Computed values

r2SCAN+D3(BJ) gives Mg incorporated on the In sublattice in Pd2ZnIn in P4/mmm (1-in-8 replacement) (remark: doubtful: it includes the strain energy of another functional's geometry) an energy of substitution of -0.65 eV.
r²SCAN gives Bi incorporated on the Mg sublattice in Ca3MgN in Pm-3m (1-in-8 replacement) an energy of substitution of -2.88 eV.
AM05 gives Mg incorporated on the Al sublattice in B20 PtAl (1-in-16 replacement) (remark: doubtful: it includes the strain energy of another functional's geometry) an energy of substitution of 0.89 eV.
HSE06 gives S incorporated on the Se sublattice in Zn2OSe in I-42d (1-in-8 replacement) (remark: doubtful: it includes the strain energy of another functional's geometry) an energy of substitution of -0.24 eV.
r²SCAN predicts that Zr incorporated on the Nb sublattice (next to 12 Al) in Ti3Nb3Al10 in Cmmm (1-in-6 replacement) has an energy of substitution of -0.47 eV.
LDA gives S incorporated on the O sublattice (site 3 of 3) in double perovskite lanthanum zinc titanate (1-in-24 replacement) (remark: doubtful: it includes the strain energy of another functional's geometry) an energy of substitution of 4.01 eV.
r2SCAN+rVV10 gives Sn incorporated on the In sublattice in In4PAsSb2 in I-42m (1-in-16 replacement) (remark: doubtful) an energy of substitution of 0.62 eV.
HSE06 predicts that Sn substituting for Ge in Ca2GeS4 in Ama2 (1 in 4) (remark: doubtful: it includes the strain energy of another functional's geometry) has an energy of substitution of 0.29 eV.